crystal & case & method & remark & result \\
\hline
Si(100)-(2×1), with one H on each dimer atom & etch step (*Si)2(*SiH)SiH + HBr(g) → (*Si)2(*SiH)SiBr + H2(g) (HBr replacing H), 1.18 nm² cell & transition-state theory on HSE06-D3(BJ)//r2SCAN+rVV10 & r2SCAN+rVV10 missed its lab check on barriers & log10 of the rate of passing over the activation barrier in s⁻¹ per available site, gas reactant at 1 Torr, 25 °C -12.3; log10 of the rate of passing over the activation barrier in s⁻¹ per available site, gas reactant at 1 Torr, 250 °C -5.7; log10 of the rate of passing over the activation barrier in s⁻¹ per available site, gas reactant at 1 Torr, 600 °C -2.0; log10 k (k in s⁻¹) at 25 °C, starting from the adsorbed state -6.8; log10 k (k in s⁻¹) at 250 °C, starting from the adsorbed state 1.4; log10 k (k in s⁻¹) at 600 °C, starting from the adsorbed state 5.7 \\
α-cristobalite SiO2(101) surface with 4.9 single silanols/nm² & etch step (*O)3SiH + HCl(g) → (*O)2SiHCl + *OH (HCl breaking the Si-O back bond), 1.63 nm² cell & transition-state theory on HSE06-D3(BJ)//r2SCAN+rVV10 with a ωB97M-V cluster correction & r2SCAN+rVV10 missed its lab check on barriers & log₁₀[r(1 Torr, 25 °C)/s⁻¹] for reaction from the gas phase (r per free site) -17.3; log₁₀[r(1 Torr, 250 °C)/s⁻¹] for reaction from the gas phase (r per free site) -8.9; log₁₀[r(1 Torr, 600 °C)/s⁻¹] for reaction from the gas phase (r per free site) -4.3; log₁₀ of the surface reaction rate constant k (s⁻¹) from the adsorbed state at 25 °C -15.0; log₁₀ of the surface reaction rate constant k (s⁻¹) from the adsorbed state at 250 °C -3.4; log₁₀ of the surface reaction rate constant k (s⁻¹) from the adsorbed state at 600 °C 2.8 \\
otherwise H-terminated Si(001)-(2×1) & reaction NH3(g) → NH2* + H* (dissociative adsorption) at the two atoms of one dimer (bare Ge and bare Ge), 2.36 nm² cell & transition-state theory on ωB97M-V//r2SCAN+rVV10 with a CCSD(T) cluster correction & r2SCAN+rVV10 missed its lab check on barriers & log10 of the gas-surface reaction rate in s⁻¹ per free site at a reactant gas pressure of 1 Torr and 400 °C 1.4; log10 of the gas-surface reaction rate in s⁻¹ per free site at a reactant gas pressure of 1 Torr and 600 °C 1.7; log10 of the gas-surface reaction rate in s⁻¹ per free site at a reactant gas pressure of 1 Torr and 800 °C 1.9; log10 of the gas-surface reaction rate in s⁻¹ per free site at a reactant gas pressure of 1 Torr and 1000 °C 2.0; log10 k (s⁻¹) for barrier crossing from the adsorbed state, 400 °C 3.5; log10 k (s⁻¹) for barrier crossing from the adsorbed state, 600 °C 5.5 \\